Calculated properties

Formula, Case, Theory, Remark, Result
"180° polarization domain wall on the (010) plane of orthorhombic ZrO2 (space group No. 29, Pca2_1)", "with the tetragonal pattern reversed and the polar layers in register, which is locally Pbca, strained across the polar axis by 0% along a and -1.5% along b", r2SCAN+rVV10, -, mean bond length dav of Zr away from the domain wall 2.154 Å; mean bond length dav of Zr in the domain-wall layer 2.152 Å; d_mean(Zr) at the domain-wall-motion transition state 2.142 Å
"180° polarization domain wall on the (010) plane of orthorhombic Hf0.75Zr0.25O2 (space group No. 29, Pca2_1)", "with the tetragonal pattern kept and the polar layers in register, cations ordered with one Zr in each 12-atom cell", r2SCAN+rVV10, -, mean bond length dav of Zr away from the domain wall 2.159 Å; mean bond length dav of Hf away from the domain wall 2.144 Å; mean bond length dav of Zr in the domain-wall layer 2.181 Å; mean bond length dav of Hf in the domain-wall layer 2.159 Å; d_mean(Hf) at the domain-wall-motion transition state 2.211 Å; d_mean(Zr) at the domain-wall-motion transition state 2.238 Å
"180° polarization domain wall on the (110) plane of orthorhombic Hf0.5Zr0.5O2 (space group No. 29, Pca2_1)", "with the tetragonal pattern kept and the polar layers in register, cations ordered in planes that alternate along c", r2SCAN+rVV10, -, mean bond length dav of Zr away from the domain wall 2.159 Å; mean bond length dav of Hf away from the domain wall 2.144 Å; mean bond length dav of Zr in the domain-wall layer 2.164 Å; mean bond length dav of Hf in the domain-wall layer 2.210 Å; d_mean(Hf) at the domain-wall-motion transition state 2.195 Å; d_mean(Zr) at the domain-wall-motion transition state 2.191 Å
anatase TiO2:Zr (3 Zr_Ti per 8 f.u.), "stress-free P2 structure, one SQS configuration", r2SCAN+rVV10, not checked against measurements, avg. bond distance for Zr 2.072 Å; d_min of Zr bonds 2.041 Å; ECN of Zr 6; maximum displacement of zirconium atoms from their ideal sites 0.08 Å; avg. bond distance for Ti 1.956 Å; d_min of Ti bonds 1.906 Å